Computed values

| Crystal | Symmetry | Functional | Shear modulus of elasticity [GPa] | Young's modulus E [GPa] |
|---|---|---|---|---|
| YHf2N3 | P-3m1 | r2SCAN+rVV10 | 173 | 420 |
| MoRu3P2 | Pmn2_1 | DFT-r2SCAN | 127 | 329 |
| Mg16CdAl12 | I-43m | DFT-r2SCAN | 30 | 76 |
| Zr3TiC4 | R-3m | DFT-r2SCAN | 171 | 414 |
| luzonite-type In3GaAs4 | P-43m | r2SCAN+rVV10 | 32 | 82 |
| epsilon1-Cu3Ge | - | DFT-r2SCAN | 52 | 139 |
| Ru4Ir3 | R-3m | DFT-r2SCAN | 213 | 532 |
| Ti5Nb2O14 | Cmmm | DFT-r2SCAN | 107 | 278 |
| Y2Cu2Zn | Immm | DFT-r2SCAN | 25 | 69 |
| Cd(C5H3O2N2)(N3) | P2_1/c | DFT-r2SCAN | 4 | 11 |
| Y4ZnTe3 | Cmcm | r2SCAN+rVV10 | 34 | 87 |
| Na2CuP | Cmcm | DFT-r2SCAN | 23 | 58 |
| Hg3TeS2 | Cc | r2SCAN+rVV10 | 13 | 36 |
| Zr4MoZn3 | P4/mmm | DFT-r2SCAN | 46 | 121 |
| CaZn2F6 | Pbcn | DFT-r2SCAN | 36 | 95 |
| AuSn11O24 | P2/m | DFT-r2SCAN | 87 | 229 |
| W7Ni6 | R-3m | DFT-r2SCAN | 75 | 207 |
| PrMnCoGe2 | I-4m2 | DFT-r2SCAN | 70 | 168 |
| NiBi2 | C2/m | r2SCAN+rVV10 | 21 | 57 |
| Tl2(SeO3)3 | P21/c | DFT-r2SCAN | 13 | 31 |
| PdSn3 | Cmce | DFT-PBEsol | 29 | 78 |
| Sm3AgN | Pm-3m | DFT-r2SCAN | 33 | 87 |
| InNbTeO5(TeO3) | Pca2_1 | r2SCAN+rVV10 | 44 | 113 |
| FeNi3Be2 | P4/mmm | DFT-r2SCAN | 114 | 286 |
| TlPb15Se16 | Im-3m | r2SCAN+rVV10 | 26 | 68 |
| TlBi | P2_1/m | r2SCAN+rVV10 | 9 | 25 |
| TiTaSe | P4/nmm | r2SCAN+rVV10 | 49 | 119 |
| FeTiSbO6 | P4_2nm | r2SCAN+U | 108 | 278 |
| Nd3Zn4Si4 | Immm | DFT-r2SCAN | 66 | 159 |
| LaPtSn2 | Immm | r2SCAN+rVV10 | 44 | 115 |
| Sc4Se3S | P-3m1 | DFT-r2SCAN | 55 | 138 |
| MgZr2In3 | Cmmm | DFT-r2SCAN | 54 | 133 |